Task: estimate the r²SCAN result for La2PdCu3P4 [P-4m2].
Answer: average interband ε₂ between 800 and 2500 nm 20

Q: What does r²SCAN give for Mg2NiIn2 [I41/amd]?
A: The average interband ε₂ between 800 and 2500 nm is 33.

Task: estimate the r²SCAN result for Ti4MoGa3 [I4/mmm].
Answer: average interband ε₂ between 800 and 2500 nm 29

Q: What does r²SCAN+rVV10 give for CaHfBi2 [R3m]?
A: The average interband ε₂ between 800 and 2500 nm is 17.

Q: What does r²SCAN give for Rh4AgZn5 [P4/mmm]?
A: The average interband ε₂ between 800 and 2500 nm is 24.

Q: What does r²SCAN give for ZrAl2Ge2 [Cmcm]?
A: The average interband ε₂ between 800 and 2500 nm is 35.

Q: What does r²SCAN give for CaZn4Sn3 [P4/mmm]?
A: The average interband ε₂ between 800 and 2500 nm is 39.

Task: estimate the r²SCAN result for SmPtSn [P-62m].
Answer: average interband ε₂ between 800 and 2500 nm 18